monoclinic HfO2 in P21/c, Rh_Hf center, total magnetic moment 2 μB for q = +1 and 1 μB for q = 0 | HISS (remark: the spin is unsure; the carrier changes its orbital on the way; the host also self-traps holes; such barriers missed their lab check, and real ones can be far lower) | classical capture barrier from the configuration-coordinate curves (hole capture at charge 0): 0.02 eV | Marcus capture barrier (hole capture at charge 0): 0.01 eV
gaseous InCl2(NSi2H6), name: dichloro(disilylamido)indium | r2SCAN-D4//ωB97X-D3(BJ) (remark: not checked against measurements) | vertical ionization energy: 9.46 eV | vertical electron affinity: 0.98 eV | adiabatic electron affinity: 2.41 eV | anion vertical detachment energy: 3.45 eV
P21/c Hf0.5Zr0.5O2 with N substituting on 6.25% of anion sites, charge-balanced by O vacancies at 3.12% site concentration, σ = 0, single SQS configuration, Hf16Zr16O58N4 | DFT-LDA | mean static permittivity (at fixed strain): 18.2 | lowest principal static permittivity (at fixed strain): 15.7 | middle principal static permittivity (at fixed strain): 19.1 | highest principal static permittivity (at fixed strain): 19.6
In-Ga-Zn oxide (amorphous, 2:2:1 metal atomic ratio), In atom (bonded to 6 O; 3.75 Å from the defect) at interstitial H (charge -1; as H on metal; nearest metals In at 1.7 Å, Ga at 2.5 Å, Ga at 2.6 Å, Zn at 3.2 Å and Ga at 3.3 Å) | r2SCAN meta-GGA (remark: not checked against measurements; a learned potential made the glass; usually not the lowest form at this charge; includes a lasting rearrangement of the glass; without the cell's charged background, about 0.2 eV higher per unit of positive charge; with the core hole its sign may differ) | initial-state In 1s binding-energy shift (relative to its element's mean in the defect-free film): -0.22 eV | initial-state In 1s binding-energy shift (relative to the same atom without the defect): -0.03 eV
splitting of the B(OH)F-OSi(OH)3 cluster (borosilicate glass model) at its B-O linkage by F⁻ in aqueous medium, explicit solvation by 3 further H2O, 1 mol dm⁻³ etchant, associative mechanism as an alternative to the lowest route found | r2SCAN-D4/SMD//B3LYP-D4 (remark: this method missed its lab check) | Gibbs energy barrier at 25 °C (largest rise from the reactants or any minimum reached first): 87.9 kJ/mol
the aqueous cleavage of the Si-N bond of Si(NH2)2F-NHSiH3 (a cluster model of silicon nitride) by HF2⁻, 1 further explicit water, etchant at 1 mol/L, associative path | DLPNO-CCSD(T)/CBS//B3LYP-D4 plus ωB97M-V/SMD solvation (remark: this method missed its lab check; in ωB97M-V/SMD it lies below a neighboring minimum, so is no barrier from that side; with so few waters the separated reactants lie too high, so the etchant seems too reactive) | Gibbs energy of the second transition state relative to the separated reactants (2 H transfers, 25 °C): 21.2 kJ/mol | Gibbs energy of the fourth transition state relative to the separated reactants (H transfer, 25 °C): 22.9 kJ/mol | Gibbs energy of the sixth transition state relative to the separated reactants (Si-N breaks, 25 °C): 25.6 kJ/mol
gaseous HfCl3(NHiPr) | PBE0-D3(BJ) | dipole moment: 3.20 D | HOMO energy: -7.65 eV | calculated HOMO-LUMO gap: 6.17 eV | zero-point energy: 297.7 kJ/mol | standard entropy at 298 K: 473 J/(mol K) | harmonic wavenumber of the strongest infrared band: 383 cm-1
amorphous form of In2O3, O atom (bonded to 3 In; 2.80 Å from the defect) at interstitial H (charge +1; as a hydroxyl; nearest metals In at 2.6 Å, In at 2.8 Å, In at 2.9 Å, In at 3.2 Å and In at 3.3 Å) | LAK on r2SCAN geometries (remark: such values missed their lab check; a learned potential made the glass) | quadrupole coupling C_Q of ¹⁷O: 5.05 MHz
a-InGaZnO4 (cooling rate 270 K/ps), Ga atom (bonded to 4 O; 3.34 Å from the defect) at interstitial H (charge -1; as H on metal; nearest metals Zn at 1.6 Å, In at 1.8 Å, Zn at 3.0 Å, Ga at 3.2 Å and In at 3.3 Å) | r2SCAN meta-GGA (remark: not checked against measurements; a learned potential made the glass; usually not the lowest form at this charge; includes a lasting rearrangement of the glass; without the cell's charged background, about 0.2 eV higher per unit of positive charge; with the core hole its sign may differ) | initial-state Ga 1s binding-energy shift (relative to its element's mean in the defect-free film): -0.38 eV | initial-state Ga 1s binding-energy shift (relative to the same atom without the defect): -0.06 eV
gaseous B(OiPr), name: isopropoxoboron | binary-encounter-Bethe (BEB) theory on Hartree-Fock orbitals with an ωB97M-V threshold (remark: not checked against measurements) | total electron-impact ionization cross section at 70 eV: 10.6 Å² | total electron-impact ionization cross section at 100 eV: 10.4 Å² | total electron-impact ionization cross section at 200 eV: 8.40 Å² | total electron-impact ionization cross section at 500 eV: 4.99 Å² | total electron-impact ionization cross section at 1000 eV: 3.04 Å²
reaction Mo(HN(CH3)2)(N(CH3)2)(NH)* → Mo(N(CH3)2)(NH)* + HN(CH3)2* on Mo/N-terminated β-Mo2N(001) | rev-vdW-DF2 (remark: this method puts whole depositions too far uphill) | reaction energy (each species adsorbed separately): -0.28 eV
densified form of amorphous SiO2, reaction Si-O + H2O → Si-OH + H-O of one molecule with one Si-O bond, for one representative 1.62 Å Si–O bond, attacked Si coordinated by 4 O, leaving O by 2 Si, Si–O–Si angle 137° | PBE0-D3(BJ) on r2SCAN+rVV10 geometries (remark: barely checked against measurements; the glass is a bond-switching model; probably about 0.2 eV too low, to judge by coupled cluster on molecules; the attacked bond doesn't fully break) | transition-state energy (relative to the free gas and the empty glass): 1.68 eV
interstitial H in a stack of amorphous SiO2 between TaN(001) electrodes with 4.0 more O per nm², 1.6 Å from the electrode's outer plane at interface 1, 8.0×10¹³ per cm² | LAK (remark: one site in one model) | number of Bader electrons that the electrode gains from the defect: -0.36 | Bader charge of the H atom: -0.49 e
Ti at the Cu(111)/TaN(0001) coincidence interface with Ta-terminated WC-type TaN, areal solute density 1/0.66 nm⁻², commensurate 4:3 surface cells, θ = 30°, ε(TaN) = -0.6%, -0.6% | RPBE (remark: the same calculation in r2SCAN missed its lab check; an idealized interface, with no sites tried inside the TaN; the conductor would break within itself first) | Rice-Wang change in the work of separation per solute atom (negative if embrittling) (solute on the TaN fracture surface): 0.22 eV
beta-SiC, K_Si center, charge state +1, 2 unpaired electrons, free-carrier scattering neglected, defect concentration 1 × 10²⁰ cm⁻³ | PBEsol (partly with r2SCAN force constants) + T-matrix and Boltzmann transport (remark: the same calculation in r2SCAN missed its lab check on dopants that give free carriers; the defect's scattering is probably a little low; leaves out scattering by the defect's spin or reorientation; may not be converged in the phonon mesh) | lattice thermal conductivity at 300 K (with only the defect's force-constant change): 174 W/(m K)
hydroxylated monoclinic ZrO2(-111) (4.5 bridging OH per nm²) with adsorbed WF6, molecular adsorption, coverage 0.75 nm⁻² | RPBE-D3//r2SCAN+rVV10 (remark: not checked against measurements; a bond of the surface opens) | adsorption energy (negative if bound): -1.52 eV
amorphous TiO2 network, reaction Ti-O + HF → Ti-F + H-O of one molecule with one Ti-O bond, TS, one site selected for low ETS: d(Ti–O) = 1.88 Å, CN(attacked Ti) = 6 O, CN(leaving O) = 3 Ti, angles to the bond 94° and 131° | r2SCAN+rVV10 (remark: a learned potential made the glass; the attacked bond doesn't fully break; a higher saddle may lie on the way) | imaginary wavenumber with the rest of the glass held still: 103 cm-1 | distance from the attacked Ti to the leaving O: 2.03 Å | distance from the attacked Ti to the molecule's F: 2.18 Å | distance from the molecule's F to the transferred H: 1.10 Å | distance from the leaving O to the transferred H: 1.24 Å
the aqueous cleavage of the Si-H bond of Si(SiH3)2(OH)-H (a cluster model of silicon) by HF2⁻, 3 further explicit waters, etchant at 1 mol/L, associative path | ωB97M-V/C-PCM//B3LYP-D4 (remark: this method missed its lab check) | Gibbs energy of the reactant complex relative to the separated reactants (25 °C): 19.7 kJ/mol | Gibbs energy of the first transition state relative to the separated reactants (Si-F forms, 25 °C): 54.3 kJ/mol | Gibbs energy of the intermediate relative to the separated reactants (adduct, 25 °C): 29.2 kJ/mol | Gibbs energy of the second transition state relative to the separated reactants (Si-H breaks and H transfer, 25 °C): 51.8 kJ/mol | Gibbs energy of the product complex relative to the separated reactants (25 °C): -57.7 kJ/mol
CSL Σ3 asymmetric tilt grain boundary (77-5)/(-1 -1 11), common axis [1-10], in fcc gold | DFT (PBEsol) (remark: the same calculation in r2SCAN missed its lab check) | grain boundary energy: 0.388 J/m²
B in place of one Ni atom 0.7 Å below the Ni-terminated δ-Ni2Si(100) surface, axes b < a < c | BEEF-vdW on rescaled rev-vdW-DF2 geometries (remark: the same calculation in rev-vdW-DF2 missed its lab check on pure metals) | segregation energy (from the like site 3.8 Å deep, negative if this site is favored): -0.22 eV
gas-phase dissociation AlH(NMe2) → AlH + NMe2 | PBE0-D3(BJ)//ωB97X-D3(BJ) (remark: not checked against measurements) | bond dissociation energy at 0 K: 2.52 eV
aqueous oxidation of the Si-Si bond of SiH(GeH3)(SiH3)-SiH3 (a cluster model of SiGe) by HO2⁻, 3 additional explicit water molecules, 1 M etchant, stepwise oxidation | PBE0-D3(BJ)/SMD//B3LYP-D4 (remark: this method missed its lab check; the change with temperature is unreliable) | log10 of the Eyring rate per bond in s⁻¹ (80 °C, 1 mol/L of etchant): 5.0
reaction Mo((CH3)3CN)2(N(CH3)2)2* → Mo((CH3)3CN)2(CH3NCH2)(N(CH3)2)* + H* on Mo(110) precovered with 2.3 (CH3)3CN per nm², surface cell area 1.75 nm² | harmonic transition-state theory on r2SCAN+rVV10//rev-vdW-DF2 (remark: the same calculation in rev-vdW-DF2 missed its lab check on clean surfaces' barriers; may be too fast, as any rise to the separated fragments isn't counted) | log10 of the forward rate constant in s⁻¹ (200 °C): 9.2 | log10 of the forward rate constant in s⁻¹ (300 °C): 9.7 | log10 of the forward rate constant in s⁻¹ (400 °C): 10.1 | log10 of the reaction probability per collision from the gas (300 °C, if the layer doesn't block it): 0.0
Pca2₁ ZrO2 with 25% Sn on the cation sites, cell and ions relaxed to zero stress, single Zr24Sn8O64 SQS cell, single-domain state, 1 along the long axis, 3 along P measured from the fluorite phase | r2SCAN+rVV10 | clamped-ion piezoelectric constant e33: 0.51 C/m² | internal-strain part of the piezoelectric constant e33: -3.62 C/m² | clamped-ion elastic constant C33: 422 GPa